DFT results

Calculations on one impact of a neutral 25 eV Ar atom on Si(100)-(2×1) bearing one Cl on each dimer atom, 3.4 per nm² of these then exchanged for F (normal incidence at 0 K, aimed 0.1 Å off the highest Si, the path missing an F 1.5 Å above the top by 0.58 Å and a top-level Si by 0.10 Å, z measured downward from the host's highest atom, negative above it) with r2SCAN molecular dynamics (remark: one trajectory, not a mean) yield a depth coordinate of the projectile at time 1.2 fs of -4.70 Å, a depth coordinate of the projectile at time 7.1 fs of -4.05 Å, a depth coordinate of the projectile at time 13.1 fs of -3.40 Å, a depth coordinate of the projectile at time 19.7 fs of -2.77 Å, a depth coordinate of the projectile at time 21.3 fs of -2.65 Å and a depth coordinate of the projectile at time 30.3 fs of -2.16 Å. Calculations on mode I cleavage on (001) in tetragonal CuAl$_2$ (I4/mcm) (C16, cleavage between layers spaced 1.20 Å, outer layer Cu on one face and Al on the other) with r2SCAN+rVV10 on r2SCAN geometries (remark: not checked against measurements) yield a relaxed cleavage energy (sum over both faces, 1×1 cell) of 3.25 J/m2, a rigid decohesion energy (sum over both surfaces, no relaxation) of 3.57 J/m2 and a maximum traction under rigid separation (estimated at the r2SCAN peak-traction opening) of 19.7 GPa.